Simulation summary

[r2SCAN meta-GGA] Si0.5Ge0.5(100)-(2×1), with one H on each dimer atom, then modified (H replaced by Cl: 4.9 per nm²), recoil ejection of SiCl from the surface, kick along the outward normal to the group SiCl as a whole, which has 3 Si-Ge bonds to the surface and whose Si lies 2.03 Å below the highest atom, 1.22 nm² cell at 0 K: mean Si-Ge bond length between it and the substrate before the kick = 2.41 Å, d(Si-Cl) within the group, prior to the kick = 2.06 Å, Σq_Bader of the group before the kick = 0.26 e